{"compound": "(101) surface of α-cristobalite SiO2 with 4.9 Q³ silanols/nm²", "system": "band of the Hf-O stretch of O bonded to Hf and Ta (one mode per cell) at the reacting site after the step Ta-O-H* + HfCl4 → Ta-O-HfCl3* + HCl (earlier: TaCl5 binds at O-H and loses Cl as HCl, then H2O replaces the grafted group's Cl with OH, releasing HCl (four times)), cell area 1.6 nm²", "method": "r2SCAN+rVV10", "remark": "such values missed their lab check in r2SCAN+rVV10; the product may have lower forms", "harmonic wavenumber [cm-1]": 613}